Simulation summary

When Hf2FeZn3 [R-3m] is calculated with GGA-PBEsol, the c33 is 233.1 GPa, the c44 is 91.86 GPa, the maximum zone-centre phonon frequency ω_max of the modelled cell is 328.9 cm-1, the largest local magnetic moment (spin contribution) is 1.372 Bohr magnetons, the Poisson's ratio νH in the Hill approximation is 0.262 and the polycrystalline longitudinal elastic wave velocity vl is 4.544 km s⁻¹.
When ordered Sr0.5Ca1.5Cu [P4mm] is calculated with HSE, the heat of formation is 0.0 eV/atom.
When Pb2AsI [R3m] is calculated with r²SCAN, the electronic density of states near the Fermi level (within about 0.2 eV) is 0.032 states/eV per atom.
We ran r²SCAN on Ti3NbC [Pm-3m] and found that its mean atomic volume is 15 Å3/atom.